First-principles data

* Pd2Au3Sn2 (C2/m), (100) surface, 4.6 Å film: HSE06 (remark: doubtful: it includes the strain energy of another functional's geometry) surface energy per unit area 1.02 J m-2
* (001)-oriented tetragonal Sc₂Ge surface (P4/nmm, no. 129), film 7.4 angstroms in thickness: PBEsol surface energy per unit area 1.02 J m-2
* (010)-oriented orthorhombic Sr₂SiO₄ surface (Fddd, no. 70), film 10.2 angstroms in thickness: MACE-MPA-0 (machine-learned potential) surface energy per unit area 1.13 J m-2
* (110)-oriented tetragonal HfNb₂CN₂ surface (I4mm, no. 107), film 6.7 angstroms in thickness: rev-vdW-DF2 (remark: doubtful: it includes the strain energy of another functional's geometry) surface energy per unit area 1.92 J m-2
* (001)-oriented orthorhombic Ir₂Ni surface (Immm, no. 71), film 11.7 angstroms in thickness: rev-vdW-DF2 (remark: doubtful: it includes the strain energy of another functional's geometry) surface energy per unit area 3.68 J m-2
* ZrNb3N4 (P-6m2), (11-20) surface, 7.5 Å film: vdW-DF3-opt1 (remark: doubtful: it includes the strain energy of another functional's geometry) surface energy per unit area 2.92 J m-2
* TiPt7 (I4/mmm), (100) surface, 3.9 Å film: PBEsol surface energy per unit area 2.40 J m-2
* (110)-oriented tetragonal Fe₃AlSi₂ surface (P4/mmm, no. 123), film 3.9 angstroms in thickness: MACE-MPA-0 (machine-learned potential) surface energy per unit area 1.81 J m-2
* (11-20)-oriented hexagonal ScZnIn surface (P6₃mc, no. 186), film 4.5 angstroms in thickness: BEEF-vdW (remark: doubtful: it includes the strain energy of another functional's geometry) surface energy per unit area 0.98 J m-2
* (100)-oriented tetragonal BaCuSF surface (P4/nmm, no. 129), film 4.0 angstroms in thickness: r2SCAN surface energy per unit area 0.63 J m-2
* (100)-oriented monoclinic Cs₂HfCl₄Br₂ surface (C2/m, no. 12), film 12.7 angstroms in thickness: PET-MAD-S 1.6 (machine-learned potential) surface energy per unit area 0.12 J m-2
* (110)-oriented cubic Hf₂MoPd surface (Fm-3m, no. 225), film 6.9 angstroms in thickness: HSE06 (remark: doubtful: it includes the strain energy of another functional's geometry) surface energy per unit area 2.25 J m-2